Simulation summary

formula & space group & case & method & remark & result & experiment \\
\hline
Mg$_{3}$Te$_{2}$S & Cc & - & r2SCAN+rVV10 & - & compression modulus 45 GPa & - \\
LaNdSe$_{3}$ & Pnma & - & r2SCAN+rVV10 & - & highest principal lattice thermal conductivity (LTC) at 300 K from an r2SCAN phonon BTE calculation 3.06 W m⁻¹ K⁻¹ & - \\
ordered CdTe$_{0.2}$S$_{0.8}$ & I$\bar{4}$ & - & HSE06 & - & theoretical direct gap E$_{g}$^dir 1.90 eV & CdTe0.2S0.8 (alloy, wurtzite, P63mc): optical gap 2.0 eV (film, direct allowed transition, optical transmission) \\
AgCuAl$_{2}$S$_{4}$ & I$\bar{4}$2m & - & Boltzmann equation in r2SCAN & - & r2SCAN BTE coherent share of κ$_{lat}$ at 300 K 4.62 %; r2SCAN anisotropy ratio (max/min) of the lattice thermal conductivity κ$_{L}$ at 300 K 2.2; κ$_{lat}$ along the lowest-conductivity axis (T = 300 K, r²SCAN) 1.84 W m⁻¹ K⁻¹; r2SCAN average phonon linewidth-to-frequency ratio at 300 K 3.3 %; average κ$_{L}$ at 300 K (BTE, r2SCAN) 3.32 W m⁻¹ K⁻¹ & - \\
ordered ZrSe$_{1.5}$S$_{1.5}$ & Pm & - & r2SCAN+rVV10 & - & total (electronic + ionic) dielectric constant 12.3 & - \\
RuTeSe & P213 & - & r2SCAN+rVV10, harmonic & - & 1D u$_{rms}$(Te) at 298 K (r2SCAN+rVV10) 0.0574 angstrom & - \\
SnTe$_{2}$ & P$\bar{3}$m1 & - & Boltzmann equation in r2SCAN+rVV10 & without scattering by electrons; metallic, and in good metals electrons carry most of the heat; the lattice part leaves out scattering by electrons, so may be too high & highest-to-lowest directional ratio of lattice thermal conductivity κ$_{l}$ at 300 K obtained by solving the BTE with r2SCAN force constants 4.68; minimum over directions of the lattice thermal conductivity κ$_{l}$ at 300 K from r2SCAN Boltzmann transport 0.72 W m⁻¹ K⁻¹; mean phonon thermal conductivity κ$_{ph}$ at 300 K calculated using r2SCAN with van der Waals corrections 2.48 W m⁻¹ K⁻¹ & - \\
Y3GaO & Pnma & - & r²SCAN & - & magnetic moment 0.39 μB/atom & - \\
CdGaSbS & R3m & - & DD-r2SCANH with spin-orbit coupling & - & theoretical bandgap energy 0.84 eV & - \\
La$_{6}$HfO$_{12}$ (21$\bar{3}$1) & R$\bar{3}$ & - & r²SCAN & - & work function 5.40 eV & - \\
ZrNi$_{3}$Ga$_{2}$ & P6$_{3}$/mmc & - & r²SCAN & - & width of the photon-energy interval showing hyperbolic behaviour 0.00 eV; chroma C* 3; L* 75.3; a* (+ red, − green) 1; b* (yellowness/blueness) 2; lowest plasma energy ħω_p over all polarisations 2.12 eV & - \\
Ag$_{2}$GeO$_{3}$ & P2$_{1}$2$_{1}$2$_{1}$ & - & r²SCAN & - & high-frequency dielectric constant ε$_{∞}$ (r2SCAN) 5.43 & - \\
Mg$_{2}$GaPN$_{4}$ & Pmn2$_{1}$ & temperature: 300, mass of: Ga, mass: 27.0 & Boltzmann equation in r2SCAN, with Ga's mass set to 27 & - & directionally averaged κ$_{L}$ at 300 K from the r2SCAN phonon BTE with one element's mass altered 54.53 W m⁻¹ K⁻¹; lattice thermal conductivity along the most conductive direction at 300 K (BTE, r2SCAN, atomic mass of one element changed) 62.43 W m⁻¹ K⁻¹; smallest principal component of the lattice thermal conductivity tensor at 300 K from the Boltzmann transport equation with r²SCAN and a modified mass for one element 42.26 W m⁻¹ K⁻¹; ratio of κ$_{ph}$ along the most conductive direction to that along the least conductive at 300 K with one element assigned a different mass (Boltzmann transport, r²SCAN meta-GGA) 1.48; r2SCAN BTE isotope-pure κ$_{ph}$ at T = 300 K, averaged over directions, with one element assigned a different mass 56.70 W m⁻¹ K⁻¹; r²SCAN BTE mode-averaged phonon linewidth normalized by frequency at 300 K with mass substitution on one element 0.47 % & - \\
Ti$_{2}$TaSn (0 0 1) & Cmcm & - & r²SCAN & - & γ$_{surf}$ 1.94 J m-2 & - \\
CsEr$_{2}$Cu$_{3}$Se$_{5}$ & Cmcm & - & HSEsol & 4f moments left out & magnetic moment 0.00 μB/atom & - \\
Hf$_{2}$CSe & P6$_{3}$/mmc & wavelength: 633, thickness: 10 & r2SCAN+rVV10 & - & lowest plasma energy ħω_p over all polarisations 2.56 eV; plasma frequency anisotropy ω$_{p}$,mid/ω$_{p}$,max along the principal axes 1; 633 nm reflectivity 55 %; −ε$_{1}$/ε$_{2}$ at 633 nm 0.21; L* 74; a* (+ red, − green) 3 & - \\
TaSiAs & P4/nmm & - & linear response in r2SCAN & - & EPC constant λ calculated with r2SCAN 0.28 & - \\
zircon-type LuPO$_{4}$ & I4$_{1}$/amd & - & r²SCAN & - & high-frequency dielectric constant 3.16; lowest Γ-point optical vibrational wavenumber 119 1/cm; ω$_{max}$(Γ) with LO–TO splitting 1195 1/cm & - \\
Li2GeTe3 & Cmc21 & gap: own, wavelength: 589, thickness: 500 & r2SCAN with independent particles and HSEsol's gap & - & spread in the absorption edge across light polarizations 0.19 eV; α(589 nm) 2.79 per μm; maximum theoretical power conversion efficiency (PCE) of a solar absorber layer 500 nm thick 16.4 %; high-frequency dielectric constant ε$_{∞}$ in the independent-particle approximation 6.87 & - \\
GaSiO$_{3}$ & P$\bar{3}$1m & - & HSE06 with independent particles, at 248 nm & - & HSE06 birefringence at 248 nm (if below the direct band gap) 0.149; sub-direct-gap refractive index at 248 nm calculated with the HSE06 hybrid functional 1.96 & - \\
Zn$_{2}$GeSiN$_{4}$ (1 0 2) & P2$_{1}$ & - & r²SCAN & - & γ$_{surf}$ 1.98 J m-2 & - \\
RaF$_{2}$ & Fm$\bar{3}$m & - & r2SCAN+rVV10 & - & magnetic moment 0.00 μB/atom & - \\
TiNbN$_{2}$ & P4/mmm & - & r²SCAN & - & compression modulus 312 GPa & - \\
WBe$_{2}$ & Fd$\bar{3}$m & - & r²SCAN & - & D$_{calc}$ 10.77 g/cm3; signed distance to the hull of all other phases (positive above) -101 meV atom⁻¹; crystal binding energy relative to isolated atoms 5.51 eV atom⁻¹; D(E$_{F}$) 0.10 per eV per atom & WBe2 (P63/mmc): density 10.744 g/cm³ (X-ray density) \\
CdGeP$_{2}$ chalcopyrite & - & - & Boltzmann equation in r2SCAN & - & r2SCAN BTE coherent share of κ$_{lat}$ at 300 K 1.00 %; highest-to-lowest directional ratio of lattice thermal conductivity κ$_{l}$ at 300 K obtained by solving the BTE with r2SCAN force constants 1.00; minimum over directions of the lattice thermal conductivity κ$_{l}$ at 300 K from r2SCAN Boltzmann transport 14.09 W m⁻¹ K⁻¹; mean relative phonon linewidth at 300 K (BTE, r2SCAN) 0.70 %; average κ$_{L}$ at 300 K (BTE, r2SCAN) 14.10 W m⁻¹ K⁻¹ & thermal conductivity 0.11 W/(cm K), or 11 W/(m K) (polycrystal, 298.2 K, n-type, stoichiometric) \\
CaWO$_{4}$ & I4$_{1}$/a & temperature: 300 & Boltzmann equation in the hybrid HSE06 & - & average lattice thermal conductivity at 300 K from the Boltzmann transport equation (HSE06) 2.38 W m⁻¹ K⁻¹; phonon thermal conductivity κ$_{ph}$ in the direction where it is lowest, from the Boltzmann equation with HSE06 at 300 K 2.30 W m⁻¹ K⁻¹; κ$_{L}$ anisotropy (max/min) at 300 K from the HSE06 phonon BTE 1.05; HSE06 mean relative line width of the phonon modes at 300 K from the Peierls-Boltzmann equation 3.16 %; off-diagonal fraction κ$_{OD}$/κ$_{L}$ at 300 K from phonon Boltzmann transport at the HSE06 level 14.61 % & thermal conductivity 4.6 W/(m K) (single crystal) \\
UCoNi & Imma & - & r²SCAN & - & magnetic moment 0.00 μB/atom & - \\
NiAuSn$_{2}$ & P$\bar{3}$m1 & - & r²SCAN & - & magnetic moment 0.00 μB/atom & - \\
Sc$_{2}$GeO$_{2}$ & I4/mmm & - & r2SCAN+rVV10 & - & volume 15.7 Å³/atom & - \\
TlIBr & Pnna & - & r2SCAN+rVV10 & - & compression modulus 15 GPa & - \\
BaYCuTe$_{3}$ & Cmcm & - & HSE06 & - & theoretical direct gap E$_{g}$^dir 1.52 eV; theoretical E$_{gap}$ with SO coupling 0.91 eV & - \\
ZnAlAsS & Pmn2$_{1}$ & - & r2SCANh, of the electrons alone, at long wavelengths & - & optical index n 2.546; Δn 0.045 & - \\